First-principles data

Crystal  Space group  Case  Functional  Remark  Result
Cu3NbSe3Te  R3m  neutral selenium on the tellurium site (SeTe), 32-atom cell, from the pure elements  MACE-MPA-0 (machine-learned potential)  -  defect formation energy -0.37 eV
Y2TiInN  P4/mmm  V substituting for Ti, 16.7% V  PBEsol+DMFT  -  maximum PM-phase persistent d-shell moment 2.234 μB; largest instantaneous d-electron local moment 2.686 μB
WTi2O6  P-31m  -  DFT (PBEsol)  -  net spin moment 0.18 μ_B/atom
YCuOSe  P4/nmm  -  mBEEF  doubtful: it includes the strain energy of another functional's geometry  ΔEf -2.15 eV atom⁻¹